Calculations on trigonal YOF with r2SCAN with HSE06 band edges yield a n type limit below conduction band of 0.80 eV. With r2SCAN with HSE06 band edges, we obtain for Mg₂SiO₄ (Fd3̄m, cubic) (remark: only lower bounds) a n type limit below conduction band of 1.25 eV.